{"formula": "PdCuO2", "sg": "R-3m", "xc": "GGA-PBEsol", "density of states N(E) averaged over approximately EF ± 0.2 eV [states/eV per atom]": 0.802, "mean carrier speed at the Fermi energy [10⁵ m/s]": 3.043}